DFT-PBEsol gives Ga4AlAs5 [I-4] a directionally averaged hole effective mass (harmonic mean) of 0.106 m_e. r2SCAN+D3(BJ) gives Rh2O3 [R-3c] (+3% biaxial strain in the (0001) plane) a directionally averaged hole effective mass (harmonic mean) of 2.189 m_e, a strain energy per atom of 19.52 meV per atom and a mean in-plane stress (negative in compression) of 9.958 GPa. r2SCAN+D3(BJ) gives Sn2SSe3 [P-3m1] (+1% biaxial strain in the (0001) plane, other dimensions held) a directionally averaged hole effective mass (harmonic mean) of 0.804 m_e, a strain energy per atom of 2.203 meV per atom and a mean in-plane stress (negative in compression) of 1.420 GPa. DFT-PBE predicts that Hf3ZrO8 [P1] has a directionally averaged hole effective mass (harmonic mean) of 2.439 m_e, a Voigt–Reuss–Hill shear modulus of 95.54 GPa, a modulus of elasticity (Hill average) of 247.2 GPa, a Poisson's ratio (Hill) of 0.294 and a longitudinal wave velocity of the polycrystalline aggregate of 6.070 km s⁻¹.